Calculated properties

Compound	Space group	System	observed	Functional	Remark	Result
Ti₄Cd₅N₃	P6₃/mmc, hexagonal	-	-	r²SCAN	-	theoretical energy band gap 0.00 eV
rubidium zirconate	Cmcm, orthorhombic	interstitial O (Oᵢ)	-	r²SCAN	-	O–host binding energy for a single guest atom 0.11 eV; excess volume of the cell with one added O atom over the pristine cell 8.5 Å3; change in total magnetization of the cell upon insertion of one O atom 0.00 μB
HfGeSe	P4/nmm, tetragonal	along: 0 0 1	-	r2SCAN+rVV10	-	ideal tensile strength σ_ideal 3.1 GPa; critical tensile strain εc at peak stress 4 %
PbInF₇ (001)	P2₁, monoclinic	-	-	r2SCAN+rVV10	-	IE (semilocal DFT) 11.28 eV; electron affinity χ from a semilocal functional 8.62 eV
TlScF₆	R3̄, rhombohedral	-	-	r2SCAN+rVV10	-	theoretical energy band gap 4.61 eV
Na₃ScBr₆	C2/m, monoclinic	-	-	r2SCAN+rVV10	-	theoretical density 3.43 g/cm3; formation energy ΔEcp relative to the most competing phases 14 meV per atom; cohesion energy 3.50 eV atom⁻¹
ThNF	F-43m	-	-	r²SCAN	-	magnetic moment per atom 0.00 μB per atom
La2Bi	I4/mmm	-	-	PBE	-	magnetic moment per atom 0.00 μB per atom
CsCaP	P4/nmm, tetragonal	-	-	HSE06	-	theoretical direct gap Eg^dir 2.62 eV
tetragonal calcium tungsten oxide	-	-	density = 6.06 g/cm³ (scheelite, 298 K)	r²SCAN	-	theoretical density 6.14 g/cm3; formation energy ΔEcp relative to the most competing phases -135 meV per atom; cohesion energy 6.44 eV atom⁻¹
NaLi₂Au₂	P4/mbm, tetragonal	-	-	LDA	-	volume per atom 16.1 Å³ per atom
Pb2ZnF6	P42/ncm	-	-	r²SCAN	-	volume per atom 14.1 Å³ per atom
Ac₂PdAs₂	R3m, rhombohedral	-	-	r²SCAN	-	magnetic moment per atom 0.00 μB per atom
Pd3CdH2	Cmmm	-	-	r²SCAN	-	theoretical density 10.39 g/cm3; formation energy ΔEcp relative to the most competing phases 54 meV per atom; cohesion energy 3.21 eV atom⁻¹; density of states at the Fermi energy 0.24 per eV per atom
CaLa₂Cu₃Si₃	P6̄m2, hexagonal	-	-	r²SCAN	-	volume per atom 21.0 Å³ per atom
TaO(AsO₄)	P4/n, tetragonal	-	-	r2SCAN+rVV10	-	volume per atom 12.1 Å³ per atom
GeO₂ grown in a hydrogen ambient (10^0 bar, 1300 °C, anion share 1) with Ga at a doping level of 10^15 cm⁻³ and given a post-growth anneal at 1100 °C	-	-	-	r2SCAN	hydrogen from H2 or its compound with the anion, whichever gives it the lower chemical potential	EF at 300 K 0.275 eV; acceptor ionization energy 0.112 eV; log10 of the solubility limit in cm⁻³ 20.78; solute supersaturation Δμ -2.80 eV
Yb₂MgSi₂	P4/mbm, tetragonal	-	-	r2SCAN+rVV10	-	theoretical density 6.60 g/cm3; formation energy ΔEcp relative to the most competing phases 6 meV per atom; cohesion energy 3.81 eV atom⁻¹; density of states at the Fermi energy 1.49 per eV per atom
pyrochlore Hg₂Nb₂O₇	-	-	-	r²SCAN	-	formation energy per atom -2.00 eV atom⁻¹
zirconium fluoride	P2₁/c, monoclinic	-	ZrF4 (C2/c): formation enthalpy = -445 kcal/mol (single crystal, 298 K)	r²SCAN	-	formation energy per atom -4.04 eV atom⁻¹
Lu₃BiV₄O₁₆	P4̄m2, tetragonal	-	-	HSE06	-	theoretical energy band gap 3.72 eV
GaSb, doped with 10^18.82 cm⁻³ Cd, grown at 550 °C with anion share 0.6	-	-	-	r2SCAN	an upper limit	decimal logarithm of the compensation charge density in cm⁻³ 12
magnesium tetrafluoroborate	P3̄m1, trigonal	-	-	r²SCAN	-	theoretical direct gap Eg^dir 9.35 eV
fluorite-type vanadium dihydride (111)	-	-	-	PBE	-	E_vac − EF 4.52 eV